First-principles data

Compound & Space group & Case & Method & Remark & Result \\
\hline
β-gallium oxide & - & gallium-site calcium neighboring oxygen-site carbon, in its lowest form at each charge & r2SCAN meta-GGA & the pair may not be bound; its two charges lie on unlike sites or axes; not checked against measurements & (0/−2) level relative to the valence band maximum 2.74 eV; pressure coefficient of the (0/-2) transition level relative to the valence band maximum 26 meV/GPa; d(E$_{C}$ − E$_{T}$)/dp, 0/-2 level 19 meV/GPa \\
the reaction SiFCH3* → CH3* + SiF* on Si/Ti-terminated Ti5Si3(0001) & - & - & harmonic transition-state theory on optB88-vdW//rev-vdW-DF2 & the same calculation in rev-vdW-DF2 missed its lab check on barriers; the program warned about an electronic state & base-10 logarithm of the forward reaction rate constant in s⁻¹ at 200 °C -0.6; base-10 logarithm of the forward reaction rate constant in s⁻¹ at 300 °C 2.0; base-10 logarithm of the forward reaction rate constant in s⁻¹ at 400 °C 3.8; 300 °C reverse rate constant per site at unit coverages, log10(k/s⁻¹) 0.1 \\
gaseous CoOCl2 & - & - & ωB97X-D3(BJ) & - & magnitude of the dipole moment 0.39 D \\
bare 4H-SiC(11-20) & - & P atom (in PH2; bonded to 2 H, and to C of the surface) of reacted PH3 (split into PH2 (on C) and H (on Si)), coverage 0.93 per nm² & r2SCAN+rVV10 & other products may be lower & bonded P–H distance 1.42 Å; P(adsorbate)-C(surface) bond distance 1.83 Å; perpendicular height above the outermost heavy atom of the adsorbate-free substrate 1.2 Å \\
quartz (silica) & P3$_{2}$21, #154 & silicon-site phosphorus neighboring silicon-site magnesium, net spin 1 μB at charge +2 and 0 μB at charge +1 & HISS & it has rearranged away from the named sites; such values missed their lab check & emission bandwidth at 0 K for electron capture by a center of charge +2 0.68 eV \\
the transition state of the gas-phase abstraction Ti(N(CH3)2)2Cl2 + H → Ti(CH3NCH2)(N(CH3)2)Cl2 + H2 & - & doublet path & ωB97X-D3(BJ) & - & imaginary frequency ν‡ (absolute value) 1398 cm^-1; Hirshfeld charge of the first reactant fragment 0.04 e; total spin population on the atoms of the first reactant 0.49 \\
bare Ru(0001) surface & - & band of the antisymmetric C-H stretch of CH3 bonded to Ru and Si (2 modes per cell) at the reacting site before the step SiMe3* → SiMe2* + Me* (earlier: SiMe3(NMe2) dissociates at its bond to NMe2), 1.0 nm² cell & rev-vdW-DF2 & - & avg. bond length (stretching bonds) 1.103 Å \\
pristine hexagonal La$_{2}$O$_{3}$(0001) & - & surface O atom (bonded to N of the adsorbate; 2.7 Å above the adsorbate-free surface's top heavy atom) beside reacted NF3 (split into NO (with O from the slab, on La and O) and 3 × F (on La)), coverage 0.83 per nm² & r2SCAN ΔSCF on r2SCAN+rVV10 geometries & its lab check passed, but had no case like this; the substrate's O line converged slowly; other products may be lower; a little less sure, as it converged slowly & XPS chemical shift of O 1s from the substrate component 4.25 eV; O 1s XPS shift due to final-state effects, measured from the substrate's own peak 0.75 eV \\
tantalum trialuminide & I4/mmm, #139 & D022 structure, in tension along [100], other stresses relaxed & r2SCAN meta-GGA & past the first instability in r2SCAN & minimum phonon frequency over q-points commensurate with a small supercell at a tensile strain of 13.8% (excluding acoustic modes at Γ, imaginary given as negative) -0.68 THz \\
a shorted capacitor of polar (Pca21) Hf0.5Zr0.5O2 (111) between Ru(0001) electrodes & - & 6 cation planes thick, ordered alloy, hcp Ru strained to fit the film, abrupt single-domain model, polarization counted from cubic fluorite, with Mo in place of the metal of the electrode's first plane at its top interface, at the top electrode & PBEsol with a finer k-mesh on r2SCAN+rVV10 geometries & the same calculation in r2SCAN+rVV10 missed its lab check; includes any change in the interface's bonding & switching-induced shift of the electron injection barrier (P away from minus toward the electrode) -0.11 eV \\
CoCl$_{2}$_ad on the mixed Al–Co termination of CoAl(110) already covered by Co adatoms at an areal density of 17.6 nm⁻² & - & 0.91 nm² cell & RPBE//rev-vdW-DF2 & the same calculation in rev-vdW-DF2 missed its lab check on clean surfaces; may include the slab's own magnetism; it may split as it lands & adsorption energy (negative values indicate binding) -2.42 eV \\
a-In-Zn-O (cation ratio In:Zn = 1:5) & - & Zn atom (bonded to 4 O; 3.70 Å from the defect) (the lower in coupling of 2 such) at an O vacancy with one H 2.3 Å away (charge -1; as H on metal; the missing O was bonded to 1 In and 4 Zn; the metals nearest to the vacant site are Zn at 1.5 Å, Zn at 1.7 Å, Zn at 2.0 Å, Zn at 2.4 Å and In at 2.4 Å) & r2SCAN meta-GGA & such values missed their lab check; a learned potential made the glass; it may ionize in a larger cell; metals trap two of the electrons, and in HSE06 such forms are almost never as stable as charge +1 & ⁶⁷Zn quadrupole coupling C_Q (eQV_zz/h) -22.1 MHz; η$_{Q}$ 0.15 \\
polar orthorhombic (Pca21) HfO$_{2}$ with Ca on 6.25% of the cation sites and Nb on 12.5% of the cation sites & - & stress-free, one quasi-random Hf26Nb4Ca2O64 cell, uniform polarization reversal with oxygen crossing the cation planes, through Pbcm & r2SCAN+rVV10 & - & cell volume per cation at the saddle point 32.57 Å³; computed band gap (at the transition state) 3.2 eV \\
Sb4 cluster adsorbed on the bare WC(0001) surface with W termination & - & lowest flat-lying form & r2SCAN+rVV10 & - & shortest Sb-Sb bond length in the cluster 3.55 Å; shortest distance to a surface W atom 2.74 Å; cluster net charge from Bader analysis -1.12 e; Σm_Hirshfeld over the cluster atoms (spin only) 0.0 Bohr magnetons; cluster adhesion energy referenced to the unrelaxed gas-phase cluster in its supported shape (positive means bound) 16.50 eV \\
antipolar Pbca polymorph of HfO$_{2}$ containing 3.12% aluminum in its cation sublattice and 1.56% hydrogen in its anion sublattice & - & stress-free, one quasi-random Hf31AlO63H cell & DFT-LDA & not checked against measurements & smallest of the three pseudocubic lattice parameters 4.939 Å; second-longest pseudocubic lattice parameter 4.985 Å; largest pseudocubic lattice parameter 5.162 Å \\
gas-phase ion-pair formation e⁻ + AlCl2(OtBu) → AlCl2⁻ + OtBu⁺ (rearranged) + e⁻ & - & - & CCSD(T)//ωB97X-D3(BJ) & not checked against measurements & E$_{th}$ (thermochemical, 0 K) 8.63 eV \\
free-standing (001)-cut membrane of rutile-structured TiO$_{2}$ (P42/mnm) comprising 10 cationic layers & - & 2×2 cell, with 8 HF taken up on each face per 84 Å² cell & one-shot HSE06 on r2SCAN+rVV10 orbitals and geometries & not checked against measurements; sensitive to the arrangement of H & IP − IP_bare (each from the bulk valence band edge and averaged over both faces) 1.71 eV \\
RuAl & Pm-3m & free-standing 1.12 nm thick (111) film, 13 atomic layers, both faces Al-terminated, with 6.5 O atoms/nm² adsorbed in an ordered layer on the top face, 300 K, current along [10-1], by projection on atomic spheres & r2SCAN meta-GGA & - & fraction of the ballistic conductance carried by the adsorbed O atoms 5.3 %; fraction of the ballistic conductance carried by layer 1 from the top (Al) 1.1 %; fraction of the ballistic conductance carried by layer 2 from the top (Ru) 17.2 %; fraction of the ballistic conductance carried by layer 3 from the top (Al) 0.7 %; fraction of the ballistic conductance carried by layer 4 from the top (Ru) 12.9 %; fraction of the ballistic conductance carried by layer 5 from the top (Al) 0.2 % \\
bare monoclinic HfO2(-111) & - & Cl atom (bonded to 2 Hf of the surface) of reacted SiH3Cl (split into SiH3 (on O) and Cl (on Hf)), coverage 0.76 per nm² & PBEsol ΔSCF on r2SCAN+rVV10 geometries & its lab check passed, but had no case like this; other products may be lower & Cl 2p3/2 core-level binding energy (CLBE, from the surface's pre-adsorption vacuum level, aligned to one measured peak) 203.47 eV \\
Ge-Ge bond-breaking attack of HF$_{2}$⁻(aq) on the Ge(GeH$_{3}$)(OH)$_{2}$-GeH$_{3}$ cluster model of germanium & - & 1 further explicit water, etchant at 1 mol/L, associative path & ωB97M-V/SMD//B3LYP-D4 & this method missed its lab check; with so few waters the separated reactants lie too high, so the etchant seems too reactive & product complex (PC) electronic energy relative to infinitely separated reactants -66.8 kJ/mol \\
ordered Ga$_{0.75}$Al$_{0.25}$P & P$\bar{4}$3m, #215 & gallium-site rhenium, an ordered alloy & r2SCAN with HSE06 band edges & spin-orbit coupling matters here, and is left out; less sure for a partly filled d or f shell & (+1/0) level relative to the valence band maximum 0.64 eV; (+1/0) level's depth below the conduction band minimum 1.65 eV; (0/−1) level relative to the valence band maximum 1.88 eV; (0/−1) level's depth below the conduction band minimum 0.41 eV \\
pristine Ni(111) & - & ordered monolayer of the phosphonic acid C11H23O3P (R-PO(OH)2 → RPO3H* + ½ H2, R = undec-10-enyl), 3.21 molecules per nm², 1 per cell & optB88-vdW on rev-vdW-DF2 geometries & not checked against measurements; noisy by about 0.05 eV & work function of the surface without the monolayer 5.39 eV \\
HfF$_{4}$(100) with a single extra HfF$_{4}$ formula unit & - & reaction HfI2* + F* + SiI4(g) → HfI3* + SiFI3(g) at the added Hf atom (originally bonded to 6 F), 1.52 nm² cell & HSE06-D3(BJ)//r2SCAN+rVV10 & not checked against measurements & reaction energy of the ligand's uptake -0.12 eV \\
rutile germanium dioxide & P4$_{2}$/mnm, #136 & germanium-site technetium, charge +1, spin 1, about C2h symmetry, nucleus: Ge with 6 O at 1.85 to 1.91 Å, 2.93 Å from the atom with the most spin, mean of 2 alike & HSE06 hybrid DFT & the ground state is unsure; the isotropic part lacks core polarization & smallest-magnitude principal value of the ⁷³Ge hyperfine tensor -15.4 MHz; germanium-73 hyperfine tensor eigenvalue with the middle absolute value -15.4 MHz; germanium-73 hyperfine interaction along the principal axis of strongest coupling -16.9 MHz \\